Calculated properties

Compound; Space group; Case; Theory; Smallest direct quasiparticle gap from G0W0 on top of HSE06 [eV]; Excess of the smallest direct quasiparticle bandgap over the fundamental one in one-shot GW from HSE06 [eV]
ZrGeO4; I41/a; start: HSE06; G0W0@HSE06; 6.96; 0.16